Computed values

r²SCAN+rVV10 predicts that perovskite-type CaTiO$_{3}$ with 1 Ca on the Ti sublattice and 1 vacancy on the O sublattice per 8 formula units (lowest arrangement found, stress-free, space group P1) (remark: not checked against measurements) has an O weight at the valence band maximum (VBM) of 0.93, a titanium character of the conduction-band-edge states of 0.93 and an oxygen character of the conduction-band-edge states of 0.05. PBE0-D3(BJ)//ωB97X-D3(BJ) gives gaseous FeCp(OH)⁺ (quartet, cation of: (cyclopentadienyl)(hydroxo)iron) (remark: a ground state's spin is unsure) a quartet-to-sextet electronic energy change of 0.04 eV and an electronic energy of the doublet relative to the quartet of 0.35 eV. r²SCAN ΔSCF on r²SCAN+rVV10 geometries predicts that a C atom (bonded to H, 2 C and Hf; one of 5 alike) of intact adsorbed HfCp(NMe2)3 on bare Cu(111) (coverage 0.67 per nm²) (remark: not checked against measurements; a charge-transfer final state, so the main line may lie higher) has a core-level C 1s binding-energy shift (relative to C bonded to H, 2 C and Hf in gaseous HfCp(NMe2)3, after adding the adsorbate-free surface's work function) of 0.28 eV and a final-state (screening) part of the C 1s shift (relative to C bonded to H, 2 C and Hf in gaseous HfCp(NMe2)3, after adding the adsorbate-free surface's work function) of -1.52 eV. HSE06 gives the Si interstitial in zinc-blende AlAs a r$_{min}$(Si–Al), charge state q = +2 of 2.62 Å, a r$_{min}$(Si–Al), charge state q = 0 of 2.30 Å and a r$_{min}$(Si–Al), charge state q = -1 of 2.30 Å. r²SCAN+rVV10 gives Au single atom + V_S(top) in free-standing 1H-MoS$_{2}$ monolayer (remark: this method missed its lab check) an adsorption energy at the most stable site, relative to the isolated atom (positive = bound) of 3.23 eV, a transition-state energy relative to the isolated atom, for passage through the sheet of 2.75 eV, a lowest-energy-site energy with respect to bulk gold of 0.58 eV, a formation energy of the pass-through transition state, referenced to bulk Au of 6.57 eV, an energy at the global minimum site vs. adatom on the pristine sheet of -2.19 eV and a transition-state energy of through-layer migration, adatom on the pristine layer as reference of 3.79 eV. r²SCAN gives oxygen vacancy near the a-HfO$_{2}$/a-InGaZn$_{4}$O$_{7}$ interface (4.0 Å into the amorphous InGaZn4O7 from interface 1, at a site bonded to 1 In + 3 Zn, Fermi level at the VBM of amorphous InGaZn4O7, against O2 molecules) (remark: one site in one model; not converged with the cell's size; not checked against measurements) an E$_{f}$ (q = 0) of 3.74 eV. HSE06 on r²SCAN geometries predicts that an In atom (bonded to 5 O at 2.06 to 2.23 Å) in amorphous InGaZnO4 of low density (5.53 g/cm³) (defect-free, quenched sample 2) (remark: such values missed their lab check, which had only other elements; a learned potential made the glass) has a C_Q(¹¹⁵In) of 314 MHz. HSE06 predicts that an As dangling bond (backed by one Al, one Ga and one In) with added OH near the interface of Al2O3 on As-terminated In0.5Ga0.5As(001) (0.8 Å into the In0.5Ga0.5As from interface 2, the lower As-terminated (001) face of In0.5Ga0.5As against Al2O3) (remark: one site in one model; the passivant also bonds to other atoms) has a total spin magnetisation in charge state 0 of 0.00 μ_B. r²SCAN gives a W atom (bonded to 1 O at 2.34 Å and 10 W at 2.65 to 3.18 Å; in the electrode's outer plane) in a stack of amorphous SiO2 between W(110) electrodes with 1.8 more O per nm² (remark: one small model of the interface; the stack has a lower, rebuilt form) a tungsten net charge from Bader partitioning of the ground-state density of 0.20 e. r²SCAN+rVV10 predicts that the reaction O-H* + Ru(EtCp)(dmpd) → O-Ru(EtCp)* + Hdmpd (Ru(EtCp)(dmpd) = (2,4-dimethylpentadienyl)(ethylcyclopentadienyl)ruthenium) on β-Si$_{3}$N$_{4}$(0001) slab carrying 6.0 OH and 6.0 NH surface groups per nm² (1.50 nm² cell) (remark: this method missed its lab check on barriers; the slab has a lower form) has an activation energy E$_{a}$ referenced to the adsorbed state of 1.09 eV and an E$_{TS}$ − E(separated reactants) of 0.08 eV. HSE06 on r²SCAN geometries gives an In atom (bonded to 6 O; 3.95 Å from the defect) at an O vacancy holding one H (charge +1; as H on metal; the missing O was bonded to 1 In, 1 Ga and 1 Zn; nearest metals Zn at 1.7 Å, In at 2.1 Å, Ga at 2.5 Å, Ga at 3.0 Å and Zn at 3.6 Å) in amorphous phase of In-Ga-Zn-O with 2:1:1 cation stoichiometry (remark: such values missed their lab check, which had only other elements; a learned potential made the glass; includes a lasting rearrangement of the glass) a C_Q(¹¹⁵In) of -159 MHz. GGA-PBEsol predicts that the Σ11(113)[1$\bar{1}$0] STGB in bcc Fe (remark: not checked against measurements) has a work of separation into two free surfaces of 4.64 J/m².